Simulation summary

Q: What does GGA-PBEsol give for PdAuSn8 in C222, No. 21 (-1.6% (010) biaxial strain)?
A: The longest Sn bond length in the first coordination shell is 3.038 Å and the perpendicular strain ε_⊥ along the (010) normal is 2.009 %.

Q: What does GGA-PBE give for Ta4NbMoC2N4 in P3m1, No. 156?
A: The electronic density of states near the Fermi level (within about 0.4 eV) is 0.281 states/eV per atom.

Task: estimate the PBE+D3(BJ) result for β-GaS in P6_3/mmc, No. 194 (+3% (0001) biaxial strain).
Answer: perpendicular strain ε_⊥ along the (0001) normal -1.604 %

Q: What does GGA-PBEsol give for Bi2O2Se in I4/mmm, No. 139?
A: The bulk modulus B is 88 GPa.

Task: estimate the GW (G₀W₀@PBE) result for InScN2 in P-4m2.
Answer: calculated E_g (direct) 2.721 eV

Q: What does PET-MAD-S 1.6 (machine-learned potential) give for Ta2V3CN4 in I4/mmm, No. 139?
A: The lowest ω_opt(Γ) (< 0 if imaginary) is 35.65 1/cm.

Q: What does PET-MAD-S 1.6 (machine-learned potential) give for ordered KTa0.5Nb0.5O3 in P4/mmm, No. 123?
A: The cell volume per atom is 12.8 A^3/atom.

Task: estimate the GGA-PBEsol result for Ni2Cu3 in C2/m, No. 12 (+0.75% (100) biaxial strain).
Answer: lattice parameter a 8.263 Å, b-axis lattice constant 2.503 Å, cell length c 6.140 Å, density ρ 9.318 g/cm³, mean nearest-neighbour distance 2.464 Å and smallest first-neighbour distance of nickel 2.448 Å

Task: estimate the MACE-MPA-0 (machine-learned potential) result for InCuO in P4_222, No. 93.
Answer: lowest ω_opt(Γ) (< 0 if imaginary) -71.38 1/cm

In experiments on LaCoO3 (phase not stated), the saturation moment per atom is 0.14 μB (film, 10 K, epitaxially strained on LSAT(111)).
Q: What does LDA+U give for cubic LaCoO3 in Pm-3m (remark: doubtful)?
A: The net spin moment is 0.00 Bohr magnetons per atom.

In experiments on BiSe (hexagonal, P-3m1), the density is 8.4 g/cm³.
Q: What does GGA-PBEsol give for BiSe in P63/mmc?
A: The density ρ is 8.969 g/cm³, the mean nearest-neighbour distance is 3.044 Å, the lattice parameter a is 3.842 Å, the cell length c is 8.341 Å and the Bi-site bond length averaged over the 6 nearest neighbours is 3.044 Å.

Task: estimate the r2SCAN+D3(BJ)-ATM result for ZrSiC2 in P3m1, No. 156 (+0.8% (0001) biaxial strain).
Answer: directionally averaged hole effective mass (harmonic mean) 1.287 m_0

Q: What does GGA-PBE give for Cu3CoNi2P3 in Amm2, No. 38?
A: The Fermi-level density of states is 0.531 states/eV per atom.

Q: What does GGA-PBE give for ZrRuP in Pnma, No. 62 (ε_[001] = -1%, uniaxial)?
A: The electronic density of states near the Fermi level (within about 0.4 eV) is 0.540 states/eV per atom.

Task: estimate the PET-OMat-S (machine-learned potential) result for NiV2 in Fm-3m.
Answer: formation energy from the elements 0.45 eV atom⁻¹

Task: estimate the WC result for RuTaO4 in Cmmm.
Answer: electronic density of states near the Fermi level (within about 0.2 eV) 0.640 states/eV per atom, spin polarization ratio near the Fermi energy -20.33 % and maximum local spin moment 0.222 μB